Q: What does r2SCAN+rVV10 give for the In(101)/WS$_2$(0001) interface?
A: The shortest interfacial contact distance is 3.14 Å and the interface dipole (ID) is -0.435 eV.

Q: What does r2SCAN+rVV10 give for I4/mmm NbPd3(001) on Fm-3m CaS(100)?
A: The shortest interfacial contact distance is 2.56 Å and the interface dipole (ID) is 2.11 eV.

Task: estimate the r2SCAN+rVV10 result for Im-3m Ir3Ge7(100) on I41/amd Mg2NF(001).
Answer: shortest interfacial contact distance 1.94 Å and interface dipole (ID) 1.52 eV

Q: What does r2SCAN+rVV10 give for the PtTe(0001)/NdNbO$_4$(110) interface, coincidence cell 2?
A: The shortest interfacial contact distance is 3.13 Å and the interface dipole (ID) is 0.286 eV.

Task: estimate the r2SCAN+rVV10 result for the Hf$_2$S(10$\bar{1}$0)/BeTe(110) interface.
Answer: shortest interfacial contact distance 2.04 Å and interface dipole (ID) 0.241 eV

Task: estimate the r2SCAN+rVV10 result for the K$_2$SnCl$_6$(111)/Si(111) interface.
Answer: shortest interfacial contact distance 2.08 Å

Q: What does r2SCAN+rVV10 give for the In(101)/TaN(10$\bar{1}$0) [P$\bar{6}$2m] interface?
A: The shortest interfacial contact distance is 2.43 Å.

Q: What does r2SCAN+rVV10 give for the Cu$_6$Sn$_5$(001)/HgCdTe$_2$(100) [zincblende (110)] interface?
A: The shortest interfacial contact distance is 2.51 Å and the interface dipole (ID) is -0.157 eV.

Q: What does r2SCAN+rVV10 give for Pmmn RuB2(100) on P42/nmc ZrO2(100)?
A: The shortest interfacial contact distance is 1.43 Å and the interface dipole (ID) is 2.42 eV.

Task: estimate the r2SCAN+rVV10 result for P-3m1 ZrTe2(0001) on P-3m1 HfSe2(0001).
Answer: shortest interfacial contact distance 3.57 Å and interface dipole (ID) -0.124 eV

Task: estimate the r2SCAN+rVV10 result for the VB(010)/Ge$_4$As$_2$Te$_7$(0001) interface.
Answer: shortest interfacial contact distance 2.21 Å and interface dipole (ID) -0.307 eV

Task: estimate the r2SCAN+rVV10 result for the Ta$_2$O$_5$(110)/Si(100) interface.
Answer: shortest interfacial contact distance 1.66 Å and interface dipole (ID) -0.912 eV

Task: estimate the r2SCAN+rVV10 result for the Cu(110)/AlNbO$_4$(001) interface.
Answer: shortest interfacial contact distance 2.16 Å and interface dipole (ID) 0.913 eV

Task: estimate the r2SCAN+rVV10 result for Pm-3m ScAl3(111) on Pna21 MgGeN2(010).
Answer: shortest interfacial contact distance 1.96 Å and interface dipole (ID) 0.561 eV

Q: What does r2SCAN+rVV10 give for the monoclinic Ga$_2$O$_3$(100)/Sr$_2$In$_2$O$_5$(100) interface?
A: The shortest interfacial contact distance is 1.88 Å.

Q: What does r2SCAN+rVV10 give for the Rh(111)/InS(010) interface, coincidence cell 2?
A: The shortest interfacial contact distance is 2.27 Å and the interface dipole (ID) is -0.0853 eV.

Task: estimate the r2SCAN+rVV10 result for Fm-3m HoS(100) on I-42d CuAlTe2(103), fit 2.
Answer: shortest interfacial contact distance 2.97 Å and interface dipole (ID) -2.40 eV

Q: What does r2SCAN+rVV10 give for the Ni$_3$B(010)/cubic GaN(110) interface?
A: The shortest interfacial contact distance is 1.83 Å and the interface dipole (ID) is 0.0907 eV.

Q: What does r2SCAN+rVV10 give for the TaAs(101)/SiSe$_2$(010) interface?
A: The shortest interfacial contact distance is 2.60 Å and the interface dipole (ID) is 0.539 eV.

Q: What does r2SCAN+rVV10 give for the LaCd(110)/ScPdSb(110) interface?
A: The shortest interfacial contact distance is 2.83 Å and the interface dipole (ID) is -0.602 eV.

Task: estimate the r2SCAN+rVV10 result for Pm-3m ThTe(110) on Cmcm CaSO4(001).
Answer: shortest interfacial contact distance 2.66 Å and interface dipole (ID) -0.108 eV

Q: What does r2SCAN+rVV10 give for P6/mmm YGa2(11-20) on Immm Na2PtO2(001)?
A: The shortest interfacial contact distance is 2.13 Å and the interface dipole (ID) is 1.82 eV.

Task: estimate the r2SCAN+rVV10 result for the Ni(100)/LiNbO$_3$(11$\bar{2}$0) interface.
Answer: shortest interfacial contact distance 1.89 Å

Q: What does r2SCAN+rVV10 give for the MoSi$_2$(001)/Ba$_5$Sb$_4$(001) interface?
A: The shortest interfacial contact distance is 2.72 Å and the interface dipole (ID) is 2.37 eV.

Task: estimate the r2SCAN+rVV10 result for the Sn(100)/K$_2$Te(111) interface.
Answer: shortest interfacial contact distance 3.03 Å and interface dipole (ID) 2.08 eV

Task: estimate the r2SCAN+rVV10 result for the TaN(10$\bar{1}$0) [P$\bar{6}$m2]/LiZnN(110) interface.
Answer: shortest interfacial contact distance 1.94 Å and interface dipole (ID) 2.58 eV

Task: estimate the r2SCAN+rVV10 result for the Cu(100)/Cu$_3$NbS$_4$(100) interface, coincidence cell 2.
Answer: shortest interfacial contact distance 2.30 Å and interface dipole (ID) -0.125 eV

Task: estimate the r2SCAN+rVV10 result for Pm-3m ScPt(110) on P212121 BaSiO3(001), fit 2.
Answer: shortest interfacial contact distance 2.10 Å and interface dipole (ID) 2.82 eV

Task: estimate the r2SCAN+rVV10 result for the ScAl$_3$(110)/Sr$_2$In$_2$O$_5$(100) interface.
Answer: shortest interfacial contact distance 1.80 Å

Q: What does r2SCAN+rVV10 give for the Ta(110)/SrTiO$_3$(100) interface?
A: The shortest interfacial contact distance is 2.11 Å and the interface dipole (ID) is 0.912 eV.

Q: What does r2SCAN+rVV10 give for the V$_5$Si$_3$(100)/Ca$_4$As$_2$O(001) interface?
A: The shortest interfacial contact distance is 2.67 Å and the interface dipole (ID) is 1.58 eV.

Task: estimate the r2SCAN+rVV10 result for the PtSe$_2$(0001)/cubic GeTe(111) interface.
Answer: shortest interfacial contact distance 2.88 Å and interface dipole (ID) 0.403 eV